NaCl-type neodymium(III) nitride(210) surface, terminated by half a plane of NdN over NdN | DFT (r2SCAN) (remark: 4f levels left out) | tensile surface stress averaged over directions 1.1 N/m